We ran r²SCAN on BaC3Pd (P6/mmm) and found that its r2SCAN square-wire resistivity ρ (w = 8 nm, T = 300 K) is 18.3 micro-ohm cm.

We ran r²SCAN on Mo3P2S2 (R3m) and found that its r2SCAN square-wire resistivity ρ (w = 8 nm, T = 300 K) is 34.3 micro-ohm cm.

We ran r²SCAN on AuPt (P4/nmm) and found that its r2SCAN square-wire resistivity ρ (w = 8 nm, T = 300 K) is 18.9 micro-ohm cm.

When AlSiTe2Zr2 (P-4m2) is calculated with r²SCAN, the r2SCAN square-wire resistivity ρ (w = 8 nm, T = 300 K) is 50.4 micro-ohm cm.

When Mg3ZrN2 (P-3m1) is calculated with r²SCAN, the r2SCAN square-wire resistivity ρ (w = 8 nm, T = 300 K) is 19.2 micro-ohm cm.

When Sb3SiZr2 (P-4m2) is calculated with r²SCAN, the r2SCAN square-wire resistivity ρ (w = 8 nm, T = 300 K) is 46.8 micro-ohm cm.

We ran r²SCAN on PdSbSr (P6_3/mmc) and found that its r2SCAN square-wire resistivity ρ (w = 8 nm, T = 300 K) is 32.6 micro-ohm cm.

We ran r²SCAN on AuCaCsHg3 (P3m1) and found that its r2SCAN square-wire resistivity ρ (w = 8 nm, T = 300 K) is 49.9 micro-ohm cm.

When PdTe (R-3m) is calculated with r²SCAN, the r2SCAN square-wire resistivity ρ (w = 8 nm, T = 300 K) is 27.6 micro-ohm cm.

When CaGeHIr (P4/nmm) is calculated with r²SCAN, the r2SCAN square-wire resistivity ρ (w = 8 nm, T = 300 K) is 45.9 micro-ohm cm.

When Mg2NaPd2Pt (P4/mmm) is calculated with r²SCAN, the r2SCAN square-wire resistivity ρ (w = 8 nm, T = 300 K) is 15.9 micro-ohm cm.

When H3LaRh (Pm-3m) is calculated with r²SCAN, the r2SCAN square-wire resistivity ρ (w = 8 nm, T = 300 K) is 23.1 micro-ohm cm.

We ran r²SCAN on Cu2Li2Pd (R-3m) and found that its r2SCAN square-wire resistivity ρ (w = 8 nm, T = 300 K) is 7.5 micro-ohm cm.

We ran r²SCAN on H3Li3Pd (P4/mmm) and found that its r2SCAN square-wire resistivity ρ (w = 8 nm, T = 300 K) is 33.2 micro-ohm cm.

We ran r²SCAN on Ba2Cd (I4/mmm) and found that its r2SCAN square-wire resistivity ρ (w = 8 nm, T = 300 K) is 50.2 micro-ohm cm.

We ran r²SCAN on AlGaTh (P-6m2) and found that its r2SCAN square-wire resistivity ρ (w = 8 nm, T = 300 K) is 87.7 micro-ohm cm.

When B2DyIr3 (P6/mmm) is calculated with r²SCAN, the r2SCAN square-wire resistivity ρ (w = 8 nm, T = 300 K) is 36.2 micro-ohm cm.

When Lu3Sb2Sc (P-4m2) is calculated with r²SCAN, the r2SCAN square-wire resistivity ρ (w = 8 nm, T = 300 K) is 43.6 micro-ohm cm.

We ran r²SCAN on Na2Rb (P4/nmm) and found that its r2SCAN square-wire resistivity ρ (w = 8 nm, T = 300 K) is 39.3 micro-ohm cm.

When Ca2CdPd2 (Immm) is calculated with r²SCAN, the r2SCAN square-wire resistivity ρ (w = 8 nm, T = 300 K) is 15.0 micro-ohm cm.

We ran r²SCAN on B4C4CaTh (P4/m) and found that its r2SCAN square-wire resistivity ρ (w = 8 nm, T = 300 K) is 69.6 micro-ohm cm.

When Pd2PtTl3 (Cmmm) is calculated with r²SCAN, the r2SCAN square-wire resistivity ρ (w = 8 nm, T = 300 K) is 14.0 micro-ohm cm.

We ran r²SCAN on H3Rh9ThY2 (P-3m1) and found that its r2SCAN square-wire resistivity ρ (w = 8 nm, T = 300 K) is 32.6 micro-ohm cm.

When PY2 (R-3m) is calculated with r²SCAN, the r2SCAN square-wire resistivity ρ (w = 8 nm, T = 300 K) is 44.3 micro-ohm cm and the weight resistivity due to phonon scattering (T = 300 K) is 157.8 μΩ cm g/cm³.